Simulation summary

* vacant C site near the interface of SiO$_{2}$ on 4H-SiC(1$\bar{1}$00), 1-O, 3-Si bonded site in 4H-SiC, 0.2 Å from interface 2: hybrid DFT (HSE06) (remark: one site in one model; one charge is only metastable; the defect moves or rebonds away from this site; includes a wider rearrangement of the stack; this method missed its lab check) (0/-2) charge transition level above the VBM of amorphous SiO$_{2}$ 6.34 eV, (0/-2) charge transition level below the CBM of amorphous SiO$_{2}$ 1.13 eV, Fermi level above the 4H-SiC VBM at which charge states -1 and -2 have equal formation energy 3.63 eV, -1/-2 defect level measured down from the conduction-band bottom of 4H-SiC -0.49 eV, (-1/-2) charge transition level above the VBM of amorphous SiO$_{2}$ 6.12 eV, (-1/-2) charge transition level below the CBM of amorphous SiO$_{2}$ 1.35 eV
* gallium vacancy near the interface of SiO$_{2}$ with the two polar faces of GaN, 5.9 Å into the GaN from interface 1 (Ga-face (0001) GaN against SiO$_{2}$), site bonded to 4 N: hybrid DFT (HSE06) (remark: one site in one model; the defect moves or rebonds away from this site; not converged with the cell's size; an unsure charge correction; this method missed its lab check) (+3/+2) charge transition level above the VBM of amorphous SiO$_{2}$ 1.86 eV, (+3/+2) charge transition level below the CBM of amorphous SiO$_{2}$ 5.61 eV